DFT (LDA) run on Sn2Si7C (R3m) finished: volume per atom = 19.8 Å³ per atom
PET-OMat-S (machine-learned potential) run on Cu2HgSiSe2Te2 (Fmm2), (110) surface, 11.8 Å film finished: E_surf = 0.33 J m-2
hybrid DFT (HSE06) run on SnPd2Ca (Pmmn, no. 59) finished: DOS near EF (about ±0.2 eV) = 0.326 states/eV per atom
DFT (r2SCAN) run on Cu2O (Pn-3m, no. 224), As incorporated on the Cu sublattice, on 1 of 16 sublattice sites (remark: doubtful: the moment doesn't fit the electron count, so bands are partly filled on this k-mesh) finished: total magnetic moment per cell = 1.852 μ_B, largest local spin magnetic moment μ_spin = 0.310 μ_B